DFT results

r²SCAN+rVV10 shifted to the HSE06 gap run on monoclinic BaK2PaTe4 [P2/m] finished: n(589 nm) at 36° from c = 2.29, refractive index n along [010] at λ = 589 nm = 2.47, refractive index for 589 nm light polarised at an angle of 17° to the a-axis = 2.48